1. clean Cu(111), ordered monolayer of the phosphonic acid C4H11O3P (R-PO(OH)2 → RPO3H* + ½ H2, R = butyl), surface density 4.55 molecules per nm², 1 in each cell: BEEF-vdW on rev-vdW-DF2 geometries (remark: not checked against measurements) energy change per molecule on reaction of the gas with the uncoated surface (negative if energy is released) -1.16 eV, bare-substrate work function 4.97 eV
2. clean W(110), ordered monolayer of the phosphonic acid C4H11O3P (R-PO(OH)2 → RPO3H* + ½ H2, R = butyl), surface density 4.72 molecules per nm², 1 in each cell: BEEF-vdW on rev-vdW-DF2 geometries (remark: not checked against measurements) energy change per molecule on reaction of the gas with the uncoated surface (negative if energy is released) -2.49 eV, bare-substrate work function 5.07 eV
3. bare α-Al2O3(0001), ordered monolayer of the carboxylic acid C12H24O2 (R-COOH → RCOO* + H*, R = undecyl, H* on a surface anion), 3.41 molecules per nm², 2 per cell: BEEF-vdW on rev-vdW-DF2 geometries (remark: not checked against measurements) energy change per molecule on reaction of the gas with the uncoated surface (negative if energy is released) -2.86 eV
4. bare (-111)-oriented monoclinic HfO2 surface, ordered monolayer of the thiol C12H23F3S (R-SH → RS* + H*, R = 12,12,12-trifluorododecyl, H* on a surface anion), surface density 4.58 molecules per nm², 2 in each cell: optB88-vdW on rev-vdW-DF2 geometries (remark: not checked against measurements; protons moved, so the layer isn't quite the equation's product) energy change per molecule on reaction of the gas with the uncoated surface (negative if energy is released) -2.37 eV